Simulation summary

Formula, Space group, Case, Theory, Remark, Result
Sr8Hf3Ge5O24, Pm-3m, -, r²SCAN, -, bulk modulus 188 GPa
AlCrO3, P6_3/mmc, -, r²SCAN, -, largest local moment 2.46 μB; magnetization 0.00 T; energetic preference for ferromagnetism over the lowest-lying alternative ordering -5 meV per magnetic atom
Zn30OTe24S5, P1, -, HSEsol, -, ΔE_f -0.63 eV per atom
(01-12)-oriented Pt3Te8 surface, P-3m1, -, r²SCAN, perhaps lowered by a distortion, surface formation energy 0.31 J m⁻²
(10-17)-oriented KSr2Ca2N2ClF2 surface, R3m, -, r²SCAN, -, surface formation energy 0.54 J m⁻²
W10Re2GeSi, Pmma, -, r²SCAN, -, ΔE_f -0.01 eV per atom
tetragonal zircon bismuth orthovanadate, I4_1/amd, neutral oxygen vacancy, r2SCAN with the RPA's correction, -, oxygen vacancy energy E_vac with the random-phase approximation (RPA) correction 4.78 eV
Pd5Hg2Sn, P4/mmm, -, GGA-PBEsol, -, ΔE_f -0.38 eV per atom